Simulation summary

Calculations on ordered Ba0.5Sr0.5ZrO3 [Amm2, no. 38] (under biaxial strain of +3.6% in the (001) plane) with PBEsol (remark: doubtful: the cell may not be fully relaxed) yield a CBM effective mass of 0.50 m_e. With PBE, we obtain for hafnium tungsten oxide (HfWO5) [I4mm, no. 107] a CBM effective mass of 0.46 m_e. With LDA, we obtain for MgCd2Zn3Se6 [P31m] (+2.4% uniaxial strain along [1-100]) a CBM effective mass of 0.09 m_e. Calculations on ordered In1.5Al0.5O3 [R3, no. 146] with LDA yield a CBM effective mass of 0.20 m_e. With PBEsol, we obtain for alpha-HGaO2 [Pnma, no. 62] (uniaxial strain ε = +1.5% along [010]) a CBM effective mass of 0.29 m_e. With PW91, we obtain for S1 Se1 W1 [P-6m2, no. 187] (under biaxial strain of -3% in the (0001) plane) a CBM effective mass of 0.39 m_e. With mBJ, we obtain for Ge3 Hf1 O8 [C2/m, no. 12] a CBM effective mass of 0.37 m_e. With r²SCAN, we obtain for ordered Sn0.75Si0.25O2 [R-3, no. 148] a CBM effective mass of 0.19 m_e. Calculations on Br1 K1 O3 [R3m, no. 160] (under biaxial strain of -3% in the (0001) plane) with PBE (remark: doubtful) yield a CBM effective mass of 0.97 m_e. With PBEsol, we obtain for Al3PAs2 [P3m1] a CBM effective mass of 0.32 m_e. With LDA, we obtain for a sheet of InBr a CBM effective mass of 0.26 m_e. With WC, we obtain for Cs2 N1 O6 P1 [Pm, no. 6] (under biaxial strain of +2% in the (100) plane) a CBM effective mass of 1.06 m_e. With PBE, we obtain for 10H-SiC [P3m1, no. 156] a CBM effective mass of 0.49 m_e. Experimentally, SiC (α, wurtzite, P63mc) has an electron mass of 0.6 m_e. With GLLB-SC, we obtain for F4 H4 N1 Sc1 [I4/mcm, no. 140] (at 4 gigapascals) a CBM effective mass of 0.64 m_e. Calculations on ordered Mg0.5Zn0.5Se [Cm, no. 8] (uniaxial strain ε = +2.4% along [001]) with GLLB-SC yield a CBM effective mass of 0.18 m_e. With r²SCAN, we obtain for Cl1 F4 K1 [I4/mcm, no. 140] a CBM effective mass of 1.61 m_e. Calculations on monoclinic K2SnCl6 with r²SCAN yield a CBM effective mass of 0.77 m_e. With r²SCAN, we obtain for zinc-blende AlP [F-43m] a CBM effective mass of 0.32 m_e. Calculations on ordered BaZr0.5Ti0.5O3 [P4/mmm, no. 123] (ε_biax = -1.5% in the (110) plane, all other strains zero) with PBE yield a CBM effective mass of 0.62 m_e. Calculations on SiGe [P3m1] (+2% biaxial strain in the (10-10) plane, other dimensions held) with GFN1-xTB (tight binding) (remark: doubtful: the gap is so narrow that the bands may be inverted) yield a CBM effective mass of 0.34 m_e. Calculations on cesium oxide (Cs2O) [R-3m, no. 166] (under +1.5% shear between [0001] and [1-100]) with revPBE+D3(BJ) (remark: doubtful: it relaxed to a cell whose proportions differ from the given one's by over 8%) yield a CBM effective mass of 0.37 m_e. Calculations on ordered W0.5Mo0.5Se2 [P-6m2, no. 187] (under biaxial strain of +1.6% in the (0001) plane) with LDA yield a CBM effective mass of 0.52 m_e. Calculations on HfS2 [P-3m1] (on the lattice of HfSe2) with rev-vdW-DF2 yield a CBM effective mass of 0.72 m_e. With PBE, we obtain for lead tin titanium oxide (Pb2SnTi3O9) [P4/mmm, no. 123] (remark: doubtful) a CBM effective mass of 0.67 m_e. With PBEsol, we obtain for a sheet of GeSe a CBM effective mass of 0.32 m_e. Calculations on ordered Ga0.875Al0.125P0.375As0.625 [Pm, no. 6] (under biaxial strain of -1% in the (001) plane) with PBEsol yield a CBM effective mass of 0.09 m_e. With PBE+D3(BJ), we obtain for ordered Mo0.75W0.25S2 [Imm2, no. 44] (under biaxial strain of +1% in the (010) plane) (remark: doubtful) a CBM effective mass of 0.62 m_e. With PBEsol, we obtain for ordered Cs0.5Na0.5F [R-3m, no. 166] a CBM effective mass of 0.44 m_e. Calculations on copper cadmium tin oxide (Cu2Cd3Sn3O8) [C2, no. 5] with PBE+D3 yield a CBM effective mass of 0.52 m_e. Calculations on cubic LaAlO3 (under biaxial strain of +1.5% in the (111) plane) with PBEsol yield a CBM effective mass of 0.57 m_e. Calculations on ordered SrMo0.5W0.5O4 [I-4, no. 82] with mBJ (remark: doubtful) yield a CBM effective mass of 6.29 m_e. Calculations on ordered WS1.75Se0.25 [P3m1, no. 156] (under biaxial strain of +0.5% in the (0001) plane) with GFN1-xTB (tight binding) yield a CBM effective mass of 0.59 m_e.